First-principles data

According to r2SCAN+U+rVV10, ordered Mg₀.₇₅Zn₀.₂₅Cr₂F₁₂ in P-1, triclinic (remark: the magnetic order is undecided) has a maximum magnetic moment on an individual atom of 0.85 Bohr magnetons, a magnetic polarization J of 0.13 T and an E(lowest non-FM order) − E(FM) of 0.0 meV per magnetic atom.

At the r2SCAN meta-GGA level, Pd₂LaGe (211) in Pnma, orthorhombic (remark: perhaps lowered by a distortion) shows a surface energy per unit area of 1.0 J m-2.

At the HSE06 hybrid DFT level, Cs3KEu4Mo8O32 in P1 (remark: the magnetic order is undecided) shows a maximum magnetic moment on an individual atom of 5.89 Bohr magnetons, a magnetic polarization J of 0.16 T and an E(lowest non-FM order) − E(FM) of 0.0 meV per magnetic atom.

According to r2SCAN meta-GGA, Rb3InO3 in P21/c has an atomic volume of 22 A^3/atom.